Simulation summary

GaSiAsSe (C2/m) by HSE06 -> computed band gap 1.81 eV
Sc₃BiSb₂ (Cmcm) by r2SCAN -> computed band gap 0.00 eV
tetragonal YC₂ (I4/mmm) by r2SCAN -> computed band gap 0.00 eV [expt.: band gap = 0 eV (CaC2 type (C11a), body-centred tetragonal, a metal, no gap)]
tetragonal SiS₂ (I4̄2d) by HSE06 -> computed band gap 4.28 eV